Computed values

## Ti4Ge2N7 (space group P-3m1)
DFT-r2SCAN results
net moment: 0.00 μB/atom